DFT results

crystal & case & theory & remark & ⁶⁷Zn quadrupolar coupling constant C_Q [MHz] & quadrupolar asymmetry parameter η$_Q$ \\
\hline
InGaZnO$_4$ in the amorphous state & Zn atom (bonded to 4 O; 3.53 Å from the defect) at an O vacancy holding one H (charge +1; as H on metal; the missing O was bonded to 1 In, 2 Ga and 1 Zn; nearest metals Zn at 2.0 Å, Ga at 2.2 Å, In at 2.3 Å, Zn at 3.3 Å and Ga at 3.4 Å) & r²SCAN & such values missed their lab check; a learned potential made the glass; includes a lasting rearrangement of the glass & 24.7 & 0.89 \\